Simulation summary

ωB97X-D3(BJ) predicts that gaseous PhNO2⁺ (doublet, cation of: nitrobenzene) has a N–O bond length of 1.205 Å, a N–C bond length of 1.493 Å, a length of the shortest C-C bond of 1.384 Å, a d_max(C–C bond) of 1.452 Å and a C–H bond length of 1.095 Å.